Computed values

When a surface Hf atom (bonded to 6 O, and to F of the adsorbate; 1.8 Å below the adsorbate-free surface's top heavy atom) beside intact adsorbed XeF2 on hydroxylated monoclinic HfO2(-111), with 2.3 terminal OH and 2.3 bridging OH per nm² (coverage 0.76 per nm²) is calculated with r2SCAN ΔSCF on r2SCAN+rVV10 geometries (remark: its lab check passed, but had no case like this; at best metastable, as a reacted form is lower; less sure for a transition metal in a compound), the ΔEB(Hf 4f7/2) relative to the substrate line is 0.23 eV, the Hf 4f7/2 core-level shift excluding final-state screening, relative to the same line of the substrate is 0.16 eV and the final-state contribution to the Hf 4f7/2 core-level shift relative to the substrate peak is 0.07 eV.